formula; case; method; remark; result
α-Al2O3; La_Al-H_i pair, charge -1, atom: Al with 6 O at 1.74 to 2.14 Å, 3.4 Å from the defect; r²SCAN; -; "QTAIM atomic charge of Al in the ground state 2.50 e; Δq_Bader(Al) relative to the pristine bulk -0.01 e"
aluminum nitride AlN; Ga_Al-H_i pair, charge state +1; r²SCAN; -; Bader atomic charge at a single Al site (distance to defect centre: 5.1 Å) 2.41 e
bare NiAl(110); "surface Al atom (bonded to 6 Ni and 4 Al, and to C of the adsorbate; level with the adsorbate-free surface's top heavy atom; one of 2 alike) beside reacted CF2 (split into CF (on Al and Ni) and F (on Al)), coverage 1.08 per nm²"; r²SCAN on r²SCAN+rVV10 geometries; other products may be lower; "Q_Bader of Al (ground state) 1.72 e; final-state Bader charge of Al, including the core-hole charge 0.31 e; range of initial-state Al 2p3/2 core-level shifts among like atoms (max − min) 0.06 eV"
clean RuAl(110); "surface Al atom (bonded to 6 Ru and 4 Al, and to Ru of the adsorbate; level with the adsorbate-free surface's top heavy atom; one of 2 alike) beside intact adsorbed (2,4-dimethylpentadienyl)(ethylcyclopentadienyl)ruthenium, adsorbed at a surface density of 1.00 × 10¹⁴ per cm²"; r²SCAN on r²SCAN+rVV10 geometries; partly dissociated, with a bond stretched by over 18%; "Q_Bader of Al (ground state) 1.81 e; final-state Bader charge of Al, including the core-hole charge 0.34 e"
bare Al(111); "surface Al atom (bonded to 9 Al, and to Mo of the adsorbate; 0.2 Å below the adsorbate-free surface's top heavy atom) beside intact adsorbed MoO2Cl2, coverage 0.91 per nm²"; r²SCAN on r²SCAN+rVV10 geometries; "partly dissociated, with a bond stretched by over 18%; at best metastable, as a reacted form is lower"; "Q_Bader of Al (ground state) 0.34 e; final-state Bader charge of Al, including the core-hole charge -1.45 e"